harmonic transition-state theory on r2SCAN+rVV10//rev-vdW-DF2 predicts that the reaction Ru(EtCp)(dmpd)* + O* → Ru(cyclo[C(CH2CH3)CCHCHCH])(dmpd)* + OH* on Ru(10-15) (dmpd: 2,4-dimethylpentadienyl) (remark: the same calculation in rev-vdW-DF2 missed its lab check on barriers; the barrier may be far too high, as the path may not begin at the reactant's lowest pose) has a log₁₀(k1/s⁻¹), forward step, per site with θ = 1 for each adsorbed reactant, T = 200 °C of -1.7, a log₁₀(k1/s⁻¹), forward step, per site with θ = 1 for each adsorbed reactant, T = 300 °C of 0.8, a log₁₀(k1/s⁻¹), forward step, per site with θ = 1 for each adsorbed reactant, T = 400 °C of 2.6 and a log10 kb (s⁻¹ per site, unit coverages) at 300 °C of -10.8.

harmonic transition-state theory on RPBE//rev-vdW-DF2 predicts that CH3CH* → CH2CH* + H* on Mo(111) has a log10(kf/s⁻¹) at 200 °C of 9.3, a log10(kf/s⁻¹) at 300 °C of 9.7, a log10(kf/s⁻¹) at 400 °C of 10.1 and a log10 kb (s⁻¹ per site, unit coverages) at 300 °C of 7.1.

harmonic transition-state theory on RPBE//rev-vdW-DF2 gives the surface reaction AlH2(CH3)_ads → AlH2_ads + CH3_ads at the Al/Ni-terminated (110) surface of NiAl a log10(kf/s⁻¹) at 200 °C of 1.5, a log10(kf/s⁻¹) at 300 °C of 3.4, a log10(kf/s⁻¹) at 400 °C of 4.7, a log10 kb (s⁻¹ per site, unit coverages) at 300 °C of 11.6 and a log10 of the fraction of gas-phase collisions with the surface that lead to reaction at 300 °C of -0.7.

harmonic transition-state theory on RPBE//rev-vdW-DF2 predicts that the surface reaction CH2CHCH2O(ads) + O(ads) → CH2CHCHO(ads) + OH(ads) on Rh(111) has a log₁₀(k1/s⁻¹), forward step, per site with θ = 1 for each adsorbed reactant, T = 200 °C of 1.6, a log₁₀(k1/s⁻¹), forward step, per site with θ = 1 for each adsorbed reactant, T = 300 °C of 3.6, a log₁₀(k1/s⁻¹), forward step, per site with θ = 1 for each adsorbed reactant, T = 400 °C of 5.0 and a log10 kb (s⁻¹ per site, unit coverages) at 300 °C of 0.8.